Calculated properties

Q: What does r2SCAN give for Ni at the coincidence interface of Mo(110) with Ti-terminated TiN(111) (one solute atom per 0.98 nm², matched at 14:13 surface cells, rotated by 0.8°, TiN strained by 0.2% and -2.7%) (remark: this method missed its lab check; an idealized interface, with no sites tried inside the TiN)?
A: The Rice-Wang change in the work of separation per solute atom (negative if embrittling) (solute on the Mo fracture surface) is -0.42 eV and the change in the work of separation per area (solute on the Mo fracture surface) is -0.07 J/m².